{"compound": "hafnium zirconate", "space_group": "Pc", "system": "Rh(Hf) defect, N↑ − N↓ equivalent to 1 μB at q = -2 and 0 μB at q = -3, higher-lying local minimum at q = -2", "method": "DD-r2SCAN", "remark": "the host also self-traps holes; such values missed their lab check", "vertical PL energy, valence band hole captured by the defect at q = -3 [eV]": 2.93, "vertical optical transition energy for hole ionization at q = -2 [eV]": 5.33}
{"compound": "gaseous NiF(OH)", "system": "name: fluoro(hydroxo)nickel", "method": "binary-encounter-Bethe (BEB) theory on G0W0 levels//ωB97X-D3(BJ)", "remark": "not checked against measurements", "kiz (Maxwellian, Te = 2 eV) [m³/s]": 5.8e-17, "kiz (Maxwellian, Te = 3 eV) [m³/s]": 6.6e-16, "kiz (Maxwellian, Te = 5 eV) [m³/s]": 5.4e-15, "kiz (Maxwellian, Te = 10 eV) [m³/s]": 3.4e-14}
{"compound": "the aqueous cleavage of the Si-B bond of SiH2(OH)-BH3⁻ (a cluster model of boron-doped silicon) by acid hydrolysis with H3O⁺", "system": "3 further explicit waters, etchant at 1 mol/L, direct path with no adduct", "method": "PBE0-D3(BJ)/SMD//B3LYP-D4", "remark": "this method missed its lab check; probably too high, as the hydronium must stay beside the bond", "Gibbs free energy barrier at 25 °C (largest rise from the reactants or any preceding minimum) [kJ/mol]": 63.2, "log10 of the pseudo-first-order Eyring rate constant per bond in s⁻¹ at 25 °C and 1 mol/L etchant": 1.7}
{"compound": "the reaction Al(dmap)Cl* → Al(dmap)* + Cl* on Al-terminated Ni2Al3(10-11)", "system": "dmap: 1-dimethylamino-2-propoxide", "method": "harmonic transition-state theory on rev-vdW-DF2", "remark": "this method missed its lab check on barriers; an earlier saddle may be higher", "log₁₀ of the forward rate constant kf (s⁻¹) at 200 °C": 8.1, "log₁₀ of the forward rate constant kf (s⁻¹) at 300 °C": 8.9, "log₁₀ of the forward rate constant kf (s⁻¹) at 400 °C": 9.4, "300 °C reverse rate constant per site at unit coverages, log10(k/s⁻¹)": 8.7}
{"compound": "β-PbF2 (111) facet", "system": "reaction Pb(Me2amd)2* → Pb vacancy + Pb(Me2amd)2(g) (Me2amd = N,N'-dimethylacetamidinate) at a top Pb atom (originally bonded to 7 F), 1.35 nm² surface cell", "method": "HSE06-D3(BJ)//r2SCAN+rVV10", "remark": "not checked against measurements; may include a rearrangement of the surface; the vacancy's form may be peculiar to r2SCAN+rVV10", "etch product desorption energy [eV]": 2.13}
{"compound": "Ga-Zn-O in the amorphous phase (Ga:Zn at. ratio 1:1)", "system": "O atom (bonded to 1 Ga and 3 Zn; 2.60 Å from the defect) at an O vacancy (charge 0; the missing O was bonded to 1 Ga and 3 Zn; nearest metals Zn at 1.4 Å, Zn at 1.8 Å, Zn at 2.1 Å, Ga at 2.2 Å and Ga at 3.5 Å)", "method": "HSE06 on r2SCAN geometries", "remark": "such values missed their lab check; a learned potential made the glass; the sign means little, as η is near 1", "nuclear quadrupole coupling constant C_Q of ¹⁷O [MHz]": 2.53}
{"compound": "ferroelectric orthorhombic hafnium dioxide", "system": "W(Hf) defect, charge -2, spin 1, about C1 symmetry, nucleus: W with 6 O at 2.09 to 2.32 Å and 1 Hf at 2.88 Å, part of the defect and with the most spin", "method": "r2SCAN on HSE06 geometries", "remark": "transition-metal guests' couplings missed their lab check; this charge is never the stable one; the electron may be partly the host's own; the orbital term is left out, and may be large; the isotropic part lacks core polarization; in a test radical the isotropic part was over 25% off the all-electron value", "axial hyperfine parameter b for ¹⁸³W (with A∥ = a + 2b) [MHz]": 5.78}
{"compound": "SiO2/Si(001) system with nitrogen incorporation", "system": "O atom (bonded to 2 Si at 1.62 to 1.64 Å with an angle of 129°; 2.8 Å from the defect's centre; 4.9 Å into the amorphous SiO2 from the interface) at a Si dangling bond (backed by three O) with added OH (charge 0; 5.4 Å into the amorphous SiO2 from the interface) in a stack", "method": "r2SCAN ΔSCF on HSE06 geometries", "remark": "atoms' shifts narrowly missed their lab check; one small model of the interface", "ΔEB(O 1s) relative to the same atom in the defect-free system [eV]": 0.35}
{"compound": "the gas-phase protolysis Rh(MeCp)(chd) + HBr → Rh(chd)Br + MeCpH", "system": "MeCpH: 1-methylcyclopentadiene, chd: 1,3-cyclohexadiene", "method": "ωB97M-V//ωB97X-D3(BJ)", "remark": "this method missed its lab check on transition metals' reaction enthalpies", "ΔH_rxn at 298 K [kJ/mol]": 71.8, "reaction Gibbs free energy (T = 100 °C, p = 1 bar) [kJ/mol]": 53.4, "reaction Gibbs free energy (T = 200 °C, p = 1 bar) [kJ/mol]": 48.8, "reaction Gibbs free energy (T = 300 °C, p = 1 bar) [kJ/mol]": 44.5, "reaction Gibbs free energy (T = 400 °C, p = 1 bar) [kJ/mol]": 40.3}
{"compound": "amorphous In-Ga oxide (In:Ga = 1:5)", "system": "O atom (bonded to 3 Ga; 2.95 Å from the defect) at an O vacancy with two H 4.2 and 7.2 Å away (charge +2; as one H on metal and a hydroxyl; the missing O was bonded to 3 Ga; the metals nearest to the vacant site are Ga at 1.9 Å, Ga at 2.2 Å, Ga at 2.3 Å, Ga at 3.0 Å and Ga at 3.0 Å)", "method": "LAK on r2SCAN geometries", "remark": "such values missed their lab check; a learned potential made the glass", "nuclear quadrupole coupling constant C_Q of ¹⁷O [MHz]": 6.75}
{"compound": "Mo(110), with half a layer of O in threefold hollows (2×1)", "system": "band of the N-H stretch of NH bonded to two Mo and N (one mode per cell) at the reacting site after the step N2H4 → NHNH2* + H* (N2H4 dissociates at a bond to H), 1.1 nm² cell", "method": "GGA-PBEsol", "remark": "such values missed their lab check in r2SCAN+rVV10; the product may have lower forms", "harmonic vibrational frequency [cm^-1]": 3299}
{"compound": "gas-phase ligand-exchange TS for MoI4 + SiH(CH3)3 → MoHI3 + SiI(CH3)3", "system": "on the triplet surface", "method": "ωB97X-D3(BJ)", "forming Si–I bond length [Å]": 2.87, "Mayer bond index for the forming Si-I bond": 0.44}
{"compound": "the reaction Si3H8* → SiH3SiHSiH3* + H* on Si-terminated NbSi2(10-12) precovered with 5.2 I per nm²", "system": "1.53 nm² cell", "method": "harmonic transition-state theory on RPBE//rev-vdW-DF2", "remark": "the surface itself rearranges; the layer rearranges into a higher form than its reference, and a lower one may exist", "300 °C reverse rate constant per site at unit coverages, log10(k/s⁻¹)": 5.6}
{"compound": "HCOOH* dissociation into HCO* and OH* on O-precovered Ru(0001) (9.8 O/nm²)", "system": "surface cell area 1.02 nm²", "method": "RPBE//rev-vdW-DF2", "remark": "not checked against measurements", "ΔEr (each adsorbed species calculated separately) [eV]": 1.04}
{"compound": "the aqueous oxidation of the Si-H bond of SiF3-H by H2O2 with HF", "system": "3 further explicit waters, etchant at 1 mol/L, its parts already together, multistep oxidation", "method": "LC-ωPBE-D3(BJ)/SMD//B3LYP-D4", "remark": "this method missed its lab check", "Gibbs free energy barrier at 25 °C (largest rise from the reactants or any preceding minimum) [kJ/mol]": 96.5, "log₁₀(k_TST/s⁻¹) per bond (25 °C, [preassociated etchant] = 1 M)": -4.1}
{"compound": "decomposition of SiH2Cl2* to SiHCl2* + H* over silicon-terminated Mo3Si(110) with preadsorbed iodine (5.9 atoms/nm²)", "system": "surface cell area 1.35 nm²", "method": "r2SCAN+rVV10//rev-vdW-DF2", "remark": "the same calculation in rev-vdW-DF2 missed its lab check on clean surfaces' barriers; an adsorbed state may be short-lived", "Ea from the adsorbed reactant [eV]": 1.16, "activation barrier for the back reaction starting from separately adsorbed products [eV]": 0.12}
{"compound": "the reaction Co(CH2CCH2)(CO)2* → Co(CH2CCH2)(CO)* + CO* on Co(0001)", "method": "RPBE//rev-vdW-DF2", "remark": "the saddle has no imaginary mode on a rigid slab; an earlier saddle may be higher; the top lies below the separated reactants or products", "Ea from the adsorbed reactant [eV]": -0.19}
{"compound": "TaSi2", "space_group": "P6222", "system": "C migration by the interstitial mechanism, in the fastest direction, along [001], under 1 bar each of CH4 and H2, as if the solution stayed dilute and no compound formed", "method": "PBEsol + harmonic transition-state theory on rescaled r2SCAN geometries and vibrations", "remark": "not checked against measurements", "base-10 logarithm of the permeability in atoms per meter per second at 100 °C": -39.0, "base-10 logarithm of the permeability in atoms per meter per second at 400 °C": -9.4, "base-10 logarithm of the permeability in atoms per meter per second at 800 °C": 4.6}
{"compound": "α-cristobalite SiO2(101) surface with 4.9 single silanol groups/nm²", "system": "reaction Y-O-H* + InMe3 → Y-O-InMe2* + CH4 (next cycle's ligand exchange; following O-H* + YCp3 → O-Y(C5H5)2* + CpH and then O-Y(C5H5)2* + H2O → O-Y(C5H5)(OH)* + CpH and then O-Y(C5H5)(OH)* + H2O → O-Y(OH)2* + CpH; the grafted Y is bonded to three O and one OH of the surface), 1.63 nm² supercell", "method": "rev-vdW-DF2//r2SCAN+rVV10", "remark": "not checked against measurements; a surface group had already gained or lost an atom, unlike in the equation; the reference surface relaxed to a lower form; the starting fragment isn't quite the equation's", "energy change on reactant adsorption (adsorbed minus separated) [eV]": -1.08, "reaction energy from separated reactants to separated products [eV]": -1.00, "energy of the separated products relative to the separated reactants for the best site identified [eV]": -1.32, "ΔE (separated reactants → adsorbed products, before desorption) [eV]": -1.09, "energy cost of releasing the product molecule from the surface into the gas phase [eV]": 0.09}
{"compound": "bare Si(001) slab with the (2×1) reconstruction", "system": "band of the bend of OH bonded to Si (mixed with the Si-O stretch of OH bonded to Si; one mode per cell) at the reacting site after the step H2O(g) → OH* + H* (at the two atoms of one dimer (bare Si and bare Si)), cell area 2.4 nm²", "method": "rev-vdW-DF2", "remark": "not checked against measurements; the product may have lower forms", "infrared intensity I⊥ (per cell, field perpendicular to the surface plane) [km/mol]": 72}
{"compound": "H loss from SiH3Cl* to give SiH2Cl* and H* on the Si-terminated (112) facet of tetragonal-phase WSi2 already carrying 12.9 O adatoms per nm²", "system": "surface cell area 1.24 nm²", "method": "RPBE//rev-vdW-DF2", "remark": "the surface itself rearranges; it may split as it lands; may include a further rebuilding of the surface; the reactant is unbound in this method, so this means little", "Ea from the adsorbed reactant [eV]": 1.51}
{"compound": "gaseous ScCl3(py)", "system": "name: trichloro(pyridine)scandium", "method": "G0W0@ωB97X-D3(BJ)//ωB97X-D3(BJ)", "remark": "not checked against measurements", "ionization energy of occupied level 13, counted from the highest, degenerate levels grouped [eV]": 17.5, "ionization energy of occupied level 14, counted from the highest, degenerate levels grouped [eV]": 17.6, "ionization energy of occupied level 15, counted from the highest, degenerate levels grouped [eV]": 19.2, "ionization energy of occupied level 16, counted from the highest, degenerate levels grouped [eV]": 22.0, "ionization energy of occupied level 17, counted from the highest, degenerate levels grouped [eV]": 23.5, "ionization energy of occupied level 18, counted from the highest, degenerate levels grouped [eV]": 25.7}
{"compound": "a-InGaZnO4 at a low density of 4.75 g/cm³", "system": "metal with a share of the trapped electrons at interstitial H (charge -1; with two electrons trapped on metals)", "method": "r2SCAN ΔSCF", "remark": "not checked against measurements; a learned potential made the glass; without the cell's charged background, about 0.2 eV higher per unit of positive charge; some sites may ionize in a larger cell; some sites include a lasting rearrangement of the glass; most sites are probably less stable than at charge +1", "site-averaged In 3d CLS (33 In sites, site BE minus mean In BE in the defect-free film) [eV]": -0.58, "In 3d CLS (min. of 33 In sites, site BE minus average In BE in the defect-free film) [eV]": -1.55, "ΔBE(In 3d) relative to the In mean in the defect-free film (max of 33 In sites) [eV]": 0.01, "ΔEB(In 3d) relative to the In average in the defect-free film (mean of the 18 sites coordinated to 3 O) [eV]": -0.56}
{"compound": "indium(III) phosphide", "system": "P(In)-H(i) associate, charge +1, atom: In with 4 P at 2.54 to 2.65 Å, 4.1 Å from the defect", "method": "HSE06 ΔSCF on r2SCAN geometries", "remark": "such values missed their lab check, which had only other elements; one k-point can split like atoms by about 0.3 eV", "In 3d binding energy shift with respect to the pristine bulk [eV]": 0.37}
{"compound": "Ge at the Rh/TiN coincidence phase boundary with (111) planes facing each other and Ti-terminated TiN", "system": "substitution at the most open Rh site, coverage one solute per 1.00 nm², 16 and 13 surface cells matched, relative rotation 13.9°, TiN strained -0.4% and -0.4%", "method": "r²SCAN", "remark": "not checked against measurements; an idealized interface, with no sites tried inside the TiN", "solute segregation energy, referenced to a substitutional site in bulk Rh (negative values favour segregation) [eV]": 0.34}
{"compound": "beta-trisilicon tetranitride", "system": "Hf(Si)-Hf(Si) associate, charge -1, spin 1/2, about C1 symmetry, nucleus: Si with 4 N at 1.66 to 1.74 Å, 3.06 Å from the atom with the most spin", "method": "PBEsol on HSE06 geometries", "remark": "the isotropic part lacks core polarization", "²⁹Si Fermi contact term [MHz]": -49.4, "axial component b of the ²⁹Si hyperfine tensor (A∥ = a + 2b) [MHz]": -2.31}
{"compound": "amorphous Al2O3 on amorphous In3GaZn2O8", "system": "O atom (bonded to 1 Ga at 1.84 Å and 2 In at 2.15 to 2.18 Å; 5.1 Å from the defect's centre; 1.3 Å into the amorphous In3GaZn2O8 from the interface) at an O vacancy (charge 0; 1.1 Å into the amorphous In3GaZn2O8 from the interface) in a stack", "method": "PBEsol ΔSCF on HSE06 geometries", "remark": "atoms' shifts narrowly missed their lab check; one small model of the interface; includes a wider rearrangement of the stack; atoms move off their sites", "O 1s core-electron binding energy shift (ΔCEBE), zeroed at the interior average of the amorphous In3GaZn2O8 film without the defect [eV]": -0.27, "initial-state (IS) core-level shift ΔEIS of O 1s, with the mean binding energy inside the defect-free amorphous In3GaZn2O8 taken as zero [eV]": -0.47, "total minus initial-state O 1s BE shift, both measured from the mean line inside the amorphous In3GaZn2O8 with the defect absent [eV]": 0.20}
{"compound": "gallium(III) arsenide", "system": "W(Ga) defect, charge 0, spin 1/2, about D2d symmetry, nucleus: As with 4 Ga at 2.45 to 2.46 Å, 4.7 Å from the atom with the most spin, mean of 4 alike", "method": "HSE", "remark": "the ground state is unsure", "CQ(⁷⁵As) [MHz]": -3.01, "electric field gradient asymmetry parameter": 0.44, "spin density integrated over the atom's Voronoi cell [electrons]": 0.000}
{"compound": "O dangling bond (backed by one Ge) near the interface of GeO2 on Ge(110)", "system": "1.6 Å inside amorphous GeO2 from interface 1, EF set at EV of Ge, exchange with H2 molecules", "method": "r²SCAN", "remark": "one site in one model; a nearby site is lower; a lower state of another sort isn't counted; not checked against measurements", "formation energy of the defect in charge state -1 relative to the same site passivated by hydrogen [eV]": 1.63}
{"compound": "alpha-aluminium oxide", "space_group": "R-3c", "system": "C(O)-Y(Al) associate, charge 0, spin 1, about C1 symmetry, nucleus: Al with 5 O at 1.86 to 1.99 Å and 1 C at 1.96 Å, 1.96 Å from the atom with the most spin", "method": "r2SCAN on HSE06 geometries", "remark": "the isotropic part lacks core polarization", "isotropic ²⁷Al HFCC [MHz]": 14.3, "b(²⁷Al) = (A∥ − A_iso)/2 [MHz]": 4.40}
{"compound": "the gas-phase protolysis MoH2Cl2 + H2 → MoH3Cl + HCl", "method": "collision-limit rate theory on ωB97M-V//ωB97X-D3(BJ)", "remark": "this method missed its lab check on rates; no saddle was found, and the real rate may be far lower", "decadic logarithm of an upper limit on the reaction rate constant in cm³ per molecule per second at 100 °C in the high-pressure limit": -27.7, "decadic logarithm of an upper limit on the reaction rate constant in cm³ per molecule per second at 200 °C in the high-pressure limit": -23.6, "decadic logarithm of an upper limit on the reaction rate constant in cm³ per molecule per second at 300 °C in the high-pressure limit": -20.9, "decadic logarithm of an upper limit on the reaction rate constant in cm³ per molecule per second at 400 °C in the high-pressure limit": -19.1}
{"compound": "zinc-blende GaP", "space_group": "F-43m", "system": "Sn on P's site, charge 0, spin 1/2, about C1 symmetry, nucleus: P with 4 Ga at 2.34 to 2.37 Å, 3.91 Å from the atom with the most spin", "method": "r2SCAN on HSE06 geometries", "remark": "the isotropic part lacks core polarization", "A_iso(³¹P) [MHz]": 56.6, "³¹P anisotropic hyperfine coupling constant b (A∥ = a + 2b) [MHz]": 22.1}